Calculated properties

Cu2In2SeS3 (C2), interstitial Ni; r2SCAN, against HSE06's band edges; donor energy level below the bottom of the conduction band 0.25 eV; ionisation energy of the defect's deepest level with respect to the closer band edge 0.25 eV
wurtzite indium monoantimonide, Ni_i defect; r2SCAN+rVV10, against HSE06's band edges; donor energy level below the bottom of the conduction band 0.18 eV; ionisation energy of the defect's deepest level with respect to the closer band edge 0.18 eV
wurtzite CdTe (P63mc), Pb on Te's site; r2SCAN+rVV10, against HSE06's band edges; donor energy level below the bottom of the conduction band 0.94 eV; acceptor ionization energy 1.06 eV; ionisation energy of the defect's deepest level with respect to the closer band edge 0.67 eV
monoclinic S2TeZn3 (Cc), Co_i defect; r2SCAN, against HSE06's band edges; donor energy level below the bottom of the conduction band 0.59 eV; acceptor ionization energy 2.54 eV; ionisation energy of the defect's deepest level with respect to the closer band edge 0.59 eV
Sb8Se3S9 (P-1), interstitial N; r2SCAN+rVV10, against HSE06's band edges; donor energy level below the bottom of the conduction band 1.19 eV; acceptor ionization energy 0.49 eV
moganite (SiO2) (C2/c), interstitial Se; r2SCAN, against HSE06's band edges; donor energy level below the bottom of the conduction band 4.81 eV; acceptor ionization energy 5.09 eV; ionisation energy of the defect's deepest level with respect to the closer band edge 2.97 eV
hexagonal magnesium boronitride (P63/mmc), H_i defect; r2SCAN, against HSE06's band edges; donor energy level below the bottom of the conduction band 0.36 eV; acceptor ionization energy 2.17 eV; ionisation energy of the defect's deepest level with respect to the closer band edge 0.36 eV; ΔE_form(H_i, q = +1, EF = E_VBM) for a H2 gas reservoir -0.96 eV
velikite (Cu2HgS4Sn), Mg_i defect; a hydrogen-like model (on r2SCAN's band mass) (remark: a hydrogen-like estimate); donor energy level below the bottom of the conduction band 0.00 eV; ionisation energy of the defect's deepest level with respect to the closer band edge 0.01 eV
Ag2SnTe2Se (Cmc21), interstitial Co; r2SCAN+rVV10, against HSE06's band edges; donor energy level below the bottom of the conduction band 0.32 eV; ionisation energy of the defect's deepest level with respect to the closer band edge 0.21 eV
orthorhombic ordered In0.5Al0.5N (Pna21), P_i defect; r2SCAN, against HSE06's band edges; donor energy level below the bottom of the conduction band 0.59 eV; ionisation energy of the defect's deepest level with respect to the closer band edge 1.01 eV
rhombohedral BiLaO3 (R3c), Pb_La defect; r2SCAN, against HSE06's band edges; donor energy level below the bottom of the conduction band 2.92 eV; acceptor ionization energy 1.47 eV; ionisation energy of the defect's deepest level with respect to the closer band edge 1.47 eV
trigonal Ca2O3Sr (P-3m1), Fe_i defect; r2SCAN, against HSE06's band edges; donor energy level below the bottom of the conduction band 0.74 eV; acceptor ionization energy 4.87 eV; ionisation energy of the defect's deepest level with respect to the closer band edge 2.20 eV